Simulation summary

r²SCAN on r²SCAN+rVV10 geometries run on γ-InSe (R3m) with Ge on 2% of the In sites (3.4×10²⁰ cm⁻³), bulk layered crystal, periodic array of neutral dopants, site beside 3 Se and 1 In (in its layer's upper half, along z), at the undoped r2SCAN+rVV10 lattice, site symmetry 3m, no spin-orbit coupling (remark: not checked against measurements; another form is close in energy, and other methods may prefer it; a negative gap means that bands overlap; its carriers are neither clearly free nor bound) finished: calculated gap between the doped cell's filled and empty bands (at the sampled k-points) = -0.129 eV
r²SCAN on r²SCAN+rVV10 geometries run on 2H-phase WS₂ (P63/mmc) with 4.17% Sn-for-W substitution (dopant concentration 7.7×10²⁰ cm⁻³), bulk layered material, ordered neutral dopants, lattice constants fixed at pristine r2SCAN+rVV10 values, SOC neglected (remark: not checked against measurements; a negative gap means that bands overlap; its carriers are neither clearly free nor bound) finished: calculated gap between the doped cell's filled and empty bands (at the sampled k-points) = -0.001 eV
DFT-r2SCAN run on Sn-doped AlN (P63mc, 6.25% of Al sites substituted, 3.0×10²¹ cm⁻³), periodic charge-neutral doping, pristine r2SCAN lattice constants, SOC not included (remark: not checked against measurements; a negative gap means that bands overlap; its carriers are neither clearly free nor bound) finished: calculated gap between the doped cell's filled and empty bands (at the sampled k-points) = -0.204 eV
LAK on r²SCAN geometries run on 3C-SiC (F-43m) with Pb on 6.25% of the C sites (3.0×10²¹ cm⁻³), periodic array of neutral dopants, at the undoped r2SCAN lattice, no spin-orbit coupling (remark: not checked against measurements; the doped cell is a semimetal) finished: calculated gap between the doped cell's filled and empty bands (at the sampled k-points) = 0.000 eV
HSE06 on r²SCAN geometries run on Cl-doped GaN (P63mc, 6.25% of N sites substituted, 2.7×10²¹ cm⁻³), periodic charge-neutral doping, pristine r2SCAN lattice constants, SOC not included (remark: not checked against measurements; the structure may be peculiar to so small a cell) finished: calculated gap between the doped cell's filled and empty bands (at the sampled k-points) = 0.735 eV
HSE06 on r²SCAN geometries run on AlP (space group F-43m) doped with 7.6×10²⁰ cm⁻³ Ge occupying 3.12% of the Al sublattice, periodic charge-neutral doping, pristine r2SCAN lattice constants, SOC not included (remark: not checked against measurements; a negative gap means that bands overlap; its carriers are neither clearly free nor bound) finished: calculated gap between the doped cell's filled and empty bands (at the sampled k-points) = -0.222 eV
r²SCAN on r²SCAN+rVV10 geometries run on 2H-MoS₂ (space group P63/mmc) doped with 2.3×10²¹ cm⁻³ oxygen occupying 6.25% of the sulfur sites, bulk layered material, ordered neutral dopants, lattice constants fixed at pristine r2SCAN+rVV10 values, SOC neglected (remark: not checked against measurements; other states lie between the host-like edges) finished: calculated gap between the doped cell's filled and empty bands (at the sampled k-points) = 0.741 eV
TASK on r²SCAN geometries run on substitutionally Zr-doped MgZnO₂ (Pmc21, 12.5% of Mg sites, 2.6×10²¹ cm⁻³), ordered-alloy crystal, periodically repeated neutral dopant, fixed undoped r2SCAN cell, mirror-only (m) site, no spin–orbit coupling (remark: not checked against measurements; the host is distorted throughout the cell; another form is close in energy, and other methods may prefer it) finished: calculated gap between the doped cell's filled and empty bands (at the sampled k-points) = 1.425 eV
HSE06 on r²SCAN+rVV10 geometries run on 2H-MoS2 (P63/mmc) with Ru on 4.17% of the Mo sites (7.7×10²⁰ cm⁻³), bulk layered crystal, periodic array of neutral dopants, at the undoped r2SCAN+rVV10 lattice, site symmetry mm2, no spin-orbit coupling (remark: not checked against measurements; another form is close in energy, and other methods may prefer it) finished: calculated gap between the doped cell's filled and empty bands (at the sampled k-points) = 0.949 eV
DFT-r2SCAN run on 4H-SiC (P63mc) doped with 3.8×10²⁰ cm⁻³ N (0.781% of the Si sublattice), ordered array of neutral impurities on quasi-cubic (k) sites, 4 nearest-neighbor C, pure host's r2SCAN lattice, local symmetry C1h, spin-orbit coupling neglected (remark: not checked against measurements; another form is close in energy, and other methods may prefer it; other states lie between the host-like edges) finished: calculated gap between the doped cell's filled and empty bands (at the sampled k-points) = 0.878 eV
HSE06 on r²SCAN geometries run on ZnTe:Ga (F-43m, [Ga] = 1.1×10²¹ cm⁻³, 6.25% of the Zn sublattice), neutral dopants in a periodic supercell, lattice constants fixed at the undoped r2SCAN+rVV10 values, without SOC (remark: not checked against measurements; its carriers are neither clearly free nor bound) finished: calculated gap between the doped cell's filled and empty bands (at the sampled k-points) = 0.193 eV